With the study of doping limits (r2SCAN, against HSE06's band edges), we obtain for LiP3H2 (Cc, monoclinic) a lowest Fermi level attainable by p-type doping, referenced to the VBM of 0.72 eV, an n-type doping limit below the conduction band minimum of 0.60 eV and a lower of the n-type and p-type doping limits of 0.60 eV. Calculations on CuP15 (P2_1/c, monoclinic) with the study of doping limits (r2SCAN, against HSE06's band edges) yield a lowest Fermi level attainable by p-type doping, referenced to the VBM of 0.60 eV, an n-type doping limit below the conduction band minimum of 0.57 eV and a lower of the n-type and p-type doping limits of 0.57 eV. With the study of doping limits (r2SCAN+rVV10, against HSE06's band edges), we obtain for IrSiSe3 (R-3, rhombohedral) a lowest Fermi level attainable by p-type doping, referenced to the VBM of 0.64 eV and an n-type doping limit below the conduction band minimum of 1.09 eV.